First-principles data

## hexagonal Laves phase Cr<sub>2</sub>Nb
r2SCAN, from the optical spectrum results
free-carrier plasma energy: 3.07 eV

## V-phase AlSc<sub>2</sub>Si<sub>2</sub>
r2SCAN+rVV10, from the optical spectrum results
free-carrier plasma energy: 3.38 eV

## intermetallic Ho<sub>2</sub>HgPb<sub>3</sub> [Cmmm, No. 65]
r2SCAN, from the optical spectrum results
free-carrier plasma energy: 5.15 eV

## Ni9SiSb2 [P4/mmm]
r2SCAN, from the optical spectrum results
free-carrier plasma energy: 3.24 eV

## intermetallic Ti<sub>5</sub>Mo<sub>3</sub> [Pmm2, No. 25]
r2SCAN+rVV10, from the optical spectrum results
free-carrier plasma energy: 4.52 eV

## Sc<sub>7</sub>Ga<sub>2</sub>Te<sub>2</sub> (scandium gallium telluride) [C2/m, No. 12], wavelength: 633, thickness: 10
r2SCAN+rVV10, from the optical spectrum results
free-carrier plasma energy: 1.56 eV

## intermetallic CaRhBi<sub>2</sub> [P4/nmm, No. 129]
r2SCAN, from the optical spectrum results
free-carrier plasma energy: 5.74 eV

## intermetallic Mg<sub>6</sub>TlIn<sub>3</sub> [P2<sub>1</sub>/m, No. 11], wavelength: 1240, thickness: 10
r2SCAN, from the optical spectrum results
free-carrier plasma energy: 6.55 eV

## intermetallic CaCu<sub>2</sub>Ga<sub>3</sub> [P6/mmm, No. 191]
r2SCAN, from the optical spectrum results
free-carrier plasma energy: 6.19 eV

## intermetallic Zr<sub>5</sub>In<sub>4</sub>Al [P4/m, No. 83]
r2SCAN, from the optical spectrum results
free-carrier plasma energy: 4.76 eV

## Nb<sub>6</sub>GeC<sub>3</sub> [P2<sub>1</sub>/m, No. 11]
r2SCAN, from the optical spectrum results
free-carrier plasma energy: 2.56 eV

## LiCu3Ge [P21/m]
r2SCAN, from the optical spectrum results
free-carrier plasma energy: 6.10 eV